Computed values

Task: estimate the r2SCAN meta-GGA result for Fe2Ir3Zn [#123].
Answer: calculated band gap 0.00 eV

Q: What does optPBE-vdW give for Cu substituting for Ni in Fe3NiN [Pm-3m] (1 in 8)?
A: The density of states within about 0.4 eV of the Fermi level is 1.171 states/eV per atom, the spin polarisation near the Fermi level is -35.93 %, the net spin moment of the cell is 50.13 μB and the largest spin moment on one atom is 1.886 μB.

Task: estimate the DFT (PBEsol) result for ScTiCu4Ga2 [#123].
Answer: density of states within about 0.4 eV of the Fermi level 0.626 states/eV per atom, spin polarisation near the Fermi level 13.32 % and largest spin moment on one atom 0.288 μB

Q: What does HISS give for H replacing O (H_O) (site 3 of 3) in beta-SeO2 (substituted fraction x = 1/16)?
A: The calculated gap between filled and empty levels is 2.182 eV, the net spin moment of the cell is 1 μB and the largest spin moment on one atom is 0.201 μB.

Task: estimate the optB88-vdW result for the (100) surface of CaScTaIr2 [I-4m2] (6.5 Å film).
Answer: density of states within about 0.2 eV of the Fermi level 1.010 states/eV per atom

Q: What does r2SCAN meta-GGA give for Sr replacing Ba (Sr_Ba) (site 2 of 2) in BaGaGe [#194] (substituted fraction x = 1/12)?
A: The lattice constant a is 4.328 Å, the lattice constant c is 20.48 Å, the mean distance from the doped site to its 12 nearest neighbours is 3.524 Å and the change in volume per atom is -0.840 %.

Task: estimate the r2SCAN+SOC result for Sc5Bi4Se [#139] (remark: doubtful: it includes the strain energy of another functional's geometry).
Answer: energy of formation -1.01 eV/atom

Q: What does DFT (PBEsol) give for V substituting for Ge in Ti4Co7Ge6 [Im-3m] (1 in 12)?
A: The density of states within about 0.4 eV of the Fermi level is 0.748 states/eV per atom.

Task: estimate the r2SCAN meta-GGA result for Zn replacing Al (Zn_Al) in LaRhAl4Si2 [#123] (substituted fraction x = 1/16).
Answer: density of states within about 0.4 eV of the Fermi level 0.293 states/eV per atom

Q: What does PET-OMAD-S (machine-learned potential) give for Ti4Ta2C5 [#12]?
A: The lowest optical phonon at the zone centre (negative if imaginary) is 167.8 cm⁻¹.

Q: What does DFT (PBEsol) give for CaH2F4 [#70]?
A: The volume is 10.6 Å³/atom.

Q: What does revPBE0 give for neutral antisite In on the Ga sublattice (In_Ga) (site 6 of 6) in ordered In0.25Ga0.75Sb [#160] (48-site supercell)?
A: The calculated widest gap near the Fermi level is 1.070 eV and the calculated gap between filled and empty levels is 1.070 eV.
Measurements on undoped In0.25Ga0.75Sb (alloy, F-43m) find a band gap of 0.5 eV (polycrystal, 300 K, electrical and optical).

Q: What does MACE-MPA-0 (machine-learned potential) give for Ca2Sn2TeSeO12 [C2]?
A: The transverse speed of sound in a polycrystal is 3.124 km/s and the elastic Debye temperature is 434.5 K.

Q: What does r2SCAN meta-GGA give for Os replacing Fe (Os_Fe) in MnFePt4Ga2 [#123] (substituted fraction x = 1/4)?
A: The substitution energy is 1.63 eV.

Q: What does DFT (PBEsol) give for the (010) surface of Fe5Ir [Cmmm] (13.0 Å film)?
A: The density of states within about 0.2 eV of the Fermi level is 1.182 states/eV per atom, the spin polarisation near the Fermi level is -19.19 % and the largest spin moment on one atom is 2.995 μB.

Q: What does PET-MAD-S 1.6 (machine-learned potential) give for the (110) facet of LaYAgZn [#99] (7.7-Å-thick slab)?
A: The surface energy is 0.95 J/m2.

Task: estimate the r2SCAN+D3(BJ) result for ZrOTe [#129].
Answer: mean electron mass 1.03 m_e

Q: What does DFT (PBEsol) give for Ta2NbP3 [#155] (remark: without LO-TO splitting)?
A: The top optical phonon is 388 cm-1.

Q: What does r2SCAN+SOC give for the (001) surface of ZrRh8Sb2 [Immm] (18.2 Å film) (remark: doubtful: it includes the strain energy of another functional's geometry)?
A: The surface energy is 1.78 J/m2.

Task: estimate the r2SCAN+SOC result for a neutral Zn vacancy (site 2 of 2) in MgBeZn2Te4 [P3m1] (32-atom cell, from the pure elements) (remark: doubtful: it includes the strain energy of another functional's geometry).
Answer: defect formation energy 2.30 eV

Q: What does DFT (PBEsol) give for the (010) facet of LuH2O2Cl [#11] (6.9-Å-thick slab)?
A: The ionization energy is 7.13 eV.

Task: estimate the HSE06 hybrid DFT result for a neutral Pb-on-S antisite (site 1 of 5) in Pb8S5Se3 [Pm] (32-atom cell, from the pure elements) (remark: doubtful: it includes the strain energy of another functional's geometry).
Answer: defect formation energy 3.36 eV

Q: What does HSE06 hybrid DFT give for Ag2Au7Cu [#6]?
A: The calculated band gap is 0.00 eV.

Task: estimate the DFT (PBEsol) result for ordered Ba0.5Sr0.5PdTe [#7].
Answer: volume 27.4 Å³/atom